Calculated properties

* bare Ru(0001) surface, band of the antisymmetric C-H stretch of CH3 bonded to C (4 modes per cell) at the reacting site after the step ZnEt* → Zn* + Et* (earlier: ZnEt2 dissociates at its bond to Et), slab model with a cell area of 1.0 nm²: rev-vdW-DF2 (remark: such values missed their lab check in r2SCAN+rVV10; the product may have lower forms) intensity-weighted mean harmonic frequency 2979 cm^-1
* β-Si₃N₄(101̄0) covered with NH₂ (4.5 nm⁻²) and NH (4.5 nm⁻²), band of the N-H stretch of hydrogen-bonded NH bonded to Hf and Si (one mode per cell) at the reacting site after the step N-H* + HfCl4 → N-HfCl3* + HCl, slab model with a cell area of 1.3 nm²: r2SCAN+rVV10 (remark: such values missed their lab check in r2SCAN+rVV10; the product may have lower forms) band position (harmonic approximation) 3400 cm^-1, ω_harm (D in place of H) 2484 cm^-1
* CuAu-I ordered In₀.₅Ga₀.₅As (space group P4̄m2, no. 115), H–vacancy defect pair (Hᵢ–Vac_In), In and Ga in alternate (001) planes (the real alloy is mostly random), charge -2, Cs symmetry, local vibrational mode: the 2nd highest of 3, a bend or wag of H across its bond to As: RPBE at r2SCAN's lattice harmonic vibrational frequency (64-site supercell, single k-point) 550 cm^-1
* Si(100)-(2×1) surface made up of H–Si–Si–NH₂ dimers with all NH₂ groups on one side of the row, band of the Si-N stretch of NH2 bonded to Si (3 modes per cell) at the reacting site after the step N-H* + MoO2Cl2 → N-MoO2Cl* + HCl, slab model with a cell area of 1.2 nm²: PBEsol (remark: the product may have lower forms) intensity-weighted mean harmonic frequency 783 cm^-1
* SiO₂(101) (α-cristobalite, 4.9 single silanols/nm²), band of the Si-O stretch of OH bonded to Si (mixed with the motion of the slab's own bonds; bend of OH bonded to Si; the higher in wavenumber of 2 such; 2 modes per cell) at the reacting site after the step O-H* + SiMe3(NEt2) → O-SiMe2(NEt2)* + CH4, slab model with a cell area of 1.6 nm²: r2SCAN+rVV10 (remark: such values missed their lab check in r2SCAN+rVV10; the product may have lower forms) intensity-weighted mean harmonic frequency 968 cm^-1, ω_harm (D in place of H) 952 cm^-1
* amorphous InGaZnO4 with 6.9 OH per nm², band of the O-H stretch of OH bonded to Ga (one mode per cell) at the reacting site before the step O-H* + HfCl4 → O-HfCl3* + HCl, 1.2 nm² cell: rev-vdW-DF2 (remark: such values missed their lab check in r2SCAN+rVV10; one small patch, and a learned potential made the glass) band position (harmonic approximation) 3670 cm^-1
* adsorbate-free α-Al₂O₃(0001), band of the rock of CH3 bonded to Si (mixed with the Si-C stretch of CH3 bonded to Si; antisymmetric Si-C stretch of CH3 bonded to Si; the 4th highest in wavenumber of 4 such; 2 modes per cell) at the reacting site after the step SiMe3Cl → SiMe3* + Cl*, slab model with a cell area of 1.4 nm²: rev-vdW-DF2 (remark: such values missed their lab check in r2SCAN+rVV10; other bonds also changed, which the equation doesn't show; the product may have lower forms) intensity-weighted mean harmonic frequency 659 cm^-1
* (NH₂ + H)/AlN(101̄0) at full coverage (one NH₂ atop each surface Al, one H atop each surface N), band of the bend of NH bonded to three Al (the 2nd highest in wavenumber of 4 such; one mode per cell) at the reacting site before the step N-H* + N-Hf(NH2)3* → (N)2Hf(NH2)2* + NH3 (earlier: HfCl4 binds at N-H and loses Cl as HCl, then NH3 replaces the grafted group's Cl with NH2, releasing HCl (three times)), slab model with a cell area of 0.9 nm²: rev-vdW-DF2 band position (harmonic approximation) 984 cm^-1
* bare Cu(100), band of the umbrella of CH3 bonded to N (mixed with the antisymmetric deformation of CH3 bonded to Si; 2 modes per cell) at the reacting site after the step SiMe3(NMe2) → SiMe3* + NMe2*, 1.0 nm² cell: PBEsol (remark: such values missed their lab check in r2SCAN+rVV10; the product may have lower forms) intensity-weighted mean harmonic frequency 1350 cm^-1
* Si₀.₂₅Ge₀.₇₅(001)-2×1 (clean), band of the Si-H stretch of SiH bonded to two Ge and Si (one mode per cell) at the reacting site after the step BH3(g) → BH2* + H* (at the two atoms of one dimer (bare Si and bare Si)), slab model with a cell area of 2.5 nm²: r2SCAN+rVV10 (remark: the product may have lower forms) band position (harmonic approximation) 2121 cm^-1, band position with Morse anharmonic correction 2040 cm^-1, ω_harm (D in place of H) 1525 cm^-1
* hydroxylated (1̄11) surface of monoclinic HfO₂ with 2.3 terminal OH/nm² and 2.3 bridging OH/nm², band of the C-C stretch of CH2 bonded to C and Si (mixed with the rock of CH3 bonded to C; wag of CH2 bonded to C and Si; the higher in wavenumber of 2 such; one mode per cell) at the reacting site after the step O-H* + Si(nPr)Cl3 → O-Si(nPr)Cl2* + HCl, slab model with a cell area of 1.3 nm²: rev-vdW-DF2 (remark: such values missed their lab check in r2SCAN+rVV10; the product may have lower forms) band position (harmonic approximation) 1054 cm^-1
* bare Ge(100), with buckled dimers (p(2×2)), band of the skeletal bend at N bonded to two C and Ge (mixed with the Ge-N stretch of N bonded to two C and Ge; skeletal bend at Ge bonded to three Ge and N; one mode per cell) at the reacting site after the step Hf(NMe2)4 → Hf(NMe2)3* + NMe2*, 1.3 nm² cell: r2SCAN+rVV10 (remark: the product may have lower forms) band position (harmonic approximation) 355 cm^-1, ω_harm (D in place of H) 309 cm^-1
* ordered Hf₀.₅Zr₀.₅O₂ (space group Pc, no. 7), Ga–C defect pair (Ga_Hf–C_O), polar orthorhombic phase, Hf and Zr in alternate (001) planes, charge +1, at a 4-fold site of O, C1 symmetry, local vibrational mode: the highest of 2: PBEsol at r2SCAN's lattice (remark: its lab check passed, but had no case like this) harmonic wavenumber ν̃ 940 cm^-1
* bare Ir(111) surface, band of the antisymmetric C-H stretch of CH3 bonded to Ir (2 modes per cell) at the reacting site before the step Me* + H* → CH4 (earlier: CH4 dissociates at a bond to H), slab model with a cell area of 1.0 nm²: r2SCAN+rVV10 (remark: such values missed their lab check in r2SCAN+rVV10) intensity-weighted mean harmonic frequency 3107 cm^-1, band position with Morse anharmonic correction 2975 cm^-1, ω_harm (D in place of H) 2303 cm^-1
* AlAs (aluminum arsenide), H–C defect pair (Hᵢ–C_As), charge -2, C2v symmetry, local vibrational mode: the 6th highest of 14: r2SCAN harmonic wavenumber ν̃ 543 cm^-1, harmonic frequency with ¹³C substituted for ¹²C at the defect C atom 526 cm^-1
* fluorinated monoclinic ZrO2(-111), with 18.0 F per nm², band of the Zr-F stretch of F bonded to two Zr (mixed with the antisymmetric Zr-F stretch of F bonded to three Zr; the lower in wavenumber of 2 such; 3 modes per cell), slab model with a cell area of 1.3 nm²: PBEsol (remark: such values missed their lab check in r2SCAN+rVV10; less sure, as it couples to atoms that were held) intensity-weighted mean harmonic frequency 458 cm^-1